Calculated properties

r2SCAN+rVV10 gives a cubic spinel cadmium indate(3 1 1) slab (remark: may be polar) a surface energy per unit area of 1.5 J/m^2.
r²SCAN predicts that MnPt4 (space group I4/m) has a formation energy per atom of -0.4 eV atom⁻¹.
GGA-PBEsol predicts that a CaTi₂O₄(1 3 0) slab (space group Cmcm) has a surface energy per unit area of 1.0 J/m^2.
r²SCAN gives Sr2EuSbO6 (space group P21/c) a formation energy per atom of -2.7 eV atom⁻¹.
AFQMC on cohesion (with the RPA's size correction) gives Li3Ca2SbO6 (space group C2/m) an AFQMC cohesive energy of 4.756 eV atom⁻¹ and a ratio of the correlation contribution to the total cohesive energy of 38 %.
r2SCAN+rVV10 predicts that Pb₃SnTe₄ (space group P4/mmm) has a cell volume per atom of 34 Å³/atom.
derived from the RPA on a second structure type (on r2SCAN's orbitals) gives 2H-gallium arsenide an abs(ΔE_RPA) relative to the B1 phase of 395 meV/atom.
r²SCAN predicts that K₂NaSb (space group P6₃/mmc) has a magnetic moment per atom of 0.0 μB per atom.
HSE gives Li2B2Se5 (space group C2/c) a theoretical minimum direct band gap of 2.71 eV.
r²SCAN predicts that KYO₂ (space group R-3m) has a shear modulus μ of 55 GPa and a modulus of elasticity in tension of 137 GPa.
HSE gives BaSr₂O₃ (space group P-3m1) a theoretical energy gap of 4.2 eV.
diffusion Monte Carlo on cohesion (with LDA's fixed nodes) gives CaSO4 (space group P6222) a diffusion Monte Carlo cohesive energy of 5.02 eV atom⁻¹. When CaSO4 (Cmcm) is measured, the cohesive energy is 2887.8 kJ/mol (298 K, standard enthalpy of atomisation).
HSEsol gives Rb₂SiTe₄ (space group P2₁/c) a theoretical minimum direct band gap of 2.38 eV, a density of 4.36 g/cm3 and an energy relative to competing phases of -10 meV/atom.
r²SCAN predicts that zuktamrurite (iron diphosphide) has a formation energy per atom of -0.4 eV atom⁻¹. When it is measured, the formation enthalpy is -46 kcal/mol (298 K).
r²SCAN gives C15 ZrMo₂ (space group Fd-3m) a magnetic moment per atom of 0.0 μB per atom.
GW (G0W0 from r2SCAN) gives PON9 (space group P21/c) a theoretical energy gap of 7.9 eV.
r2SCAN+U predicts that PdCr₂O₆ (space group Pnnm) has a formation energy per atom of -1.5 eV atom⁻¹.
r²SCAN gives a MnFeAl(10-12) slab (space group P6₃/mmc) a work function of 4.3 eV.
r²SCAN predicts that Ag₂GeTeO₆ (space group R3) has a theoretical energy gap of 0.8 eV.
r²SCAN gives Li₅TlCl₈ (space group Cmmm) a cell volume per atom of 20 Å³/atom.
r2SCAN+rVV10 predicts that half-Heusler LiMgP (space group F-43m) has a shear modulus μ of 47 GPa and a modulus of elasticity in tension of 111 GPa.
AMSET (on r2SCAN's bands) gives NdMgAsO (space group P4/nmm) a μ_n in the cell of 39.1 cm² V⁻¹ s⁻¹ and a μ_h in the photovoltaic cell of 14.3 cm² V⁻¹ s⁻¹.
HSE gives Sr₄FeIrO₈ (space group Cmmm) a theoretical minimum direct band gap of 0.92 eV.
r²SCAN gives NbGaGe (space group Fdd2) a density of 8.00 g/cm3, an energy relative to competing phases of 26 meV/atom, a cohesive energy of the solid of 4.72 eV atom⁻¹ and a D(E_F) of 0.30 per eV per atom.